| compound | case | theory | r(Au–S_lig) [angstrom] | d(Au–OH2) [angstrom] |
|---|---|---|---|---|
| aqueous [Au(CH4N2S)(H2O)]⁺ | linear, singlet, ligand bound by 1 S; ligand, in any protonation state: thiourea | B3LYP-D4/C-PCM with no outer waters | 2.279 | 2.132 |